non-crystalline InGaZnO₄ formed by cooling at 270 kelvin per picosecond, O atom (neighbours Ga at 1.90 Å (which has 5 O), Ga at 2.00 Å (5 O), In at 2.16 Å (4 O); 3.54 Å from the defect) at an O vacancy holding one H (charge 0; as H on metal; the missing O was bonded to 2 In and 1 Ga; nearest metals In at 2.0 Å, Zn at 2.2 Å, Zn at 2.6 Å, Zn at 2.7 Å and Ga at 2.9 Å); r2SCAN meta-GGA (remark: not checked against measurements; a learned potential made the glass; it may ionize in a larger cell); isotropic ¹⁷O hyperfine coupling -65.3 MHz; principal ¹⁷O hyperfine value (smallest in size) -54.4 MHz; principal ¹⁷O hyperfine value (middle in size) -54.8 MHz; principal ¹⁷O hyperfine value (largest in size) -86.6 MHz